Simulation summary

| crystal | space group | system | theory | result |
|---|---|---|---|---|
| AlBSb2 | - | two-dimensional crystal | PBE+D3 | electron affinity 4.2 eV |
| ordered CoGe0.25Si0.75 | R3 | (0001) biaxial strain, ε = -0.75% | GFN1-xTB (tight binding) | volume 12 Å³ per atom |